Calculated properties

| crystal | system | theory | remark | ¹⁷O NMR quadrupolar coupling parameter C_Q [MHz] | asymmetry parameter η of the electric field gradient tensor |
|---|---|---|---|---|---|
| non-crystalline In–Ga–Zn oxide with [In]:[Ga]:[Zn] = 3:2:1 | O atom (bonded to 4 In; 3.16 Å from the defect) at an O vacancy holding one H (charge +1; as H on metal; the missing O was bonded to 2 In and 1 Ga; nearest metals In at 1.9 Å, In at 2.1 Å, Ga at 2.7 Å, Ga at 3.1 Å and Ga at 3.4 Å) | DFT (r2SCAN) | such values missed their lab check; a learned potential made the glass | 1.34 | 0.86 |